Computed values

Calculations on an O atom (in C10H10O3Sc; bonded to 2 O) of the adsorbed product of the step O-Sc(C5H5)2* + O3 → O-Sc(C5H5)(C5H5O3)* (earlier: ScCp3 binds at O-H and loses Cp as CpH) on α-cristobalite SiO2(101) slab with single (Q3) silanols at a coverage of 4.9 nm⁻² (θ = 0.61 nm⁻²) with r2SCAN+rVV10 (remark: the product may have lower forms) yield a shortest O–O bond length of 1.43 Å, an upper end of the O–O bond-length range of 1.47 Å and a height along the surface normal, measured from the adsorbate-free slab's topmost heavy atom of 1.2 Å.